First-principles data

## gaseous LaF3, name: lanthanum trifluoride
binary-encounter-Bethe (BEB) theory on G0W0 levels//ωB97X-D3(BJ) results
remark: not checked against measurements
total ionisation cross section σ<sub>ion</sub> for 200 eV electrons: 7.74 Å²
total ionisation cross section σ<sub>ion</sub> for 500 eV electrons: 4.98 Å²
total ionisation cross section σ<sub>ion</sub> for 1000 eV electrons: 3.13 Å²

## gaseous BeCl2, name: beryllium dichloride
binary-encounter-Bethe (BEB) theory on G0W0 levels//ωB97X-D3(BJ) results
remark: not checked against measurements
total ionisation cross section σ<sub>ion</sub> for 200 eV electrons: 6.00 Å²
total ionisation cross section σ<sub>ion</sub> for 500 eV electrons: 3.41 Å²
total ionisation cross section σ<sub>ion</sub> for 1000 eV electrons: 2.04 Å²